Simulation summary

1. ZrIrSi, thin (100)-oriented layer, about 13 Å thick, with Ge for the outermost Si: HSE06 hybrid DFT calculated band gap 0.0 eV